Simulation summary

NbW3S8 [Pmm2]; PBE+D3(BJ); longest S bond length in the first coordination shell: 2.451 angstrom
Pb4SSeTe2 [Pm]; rev-vdW-DF2; formation energy: -0.5 eV/atom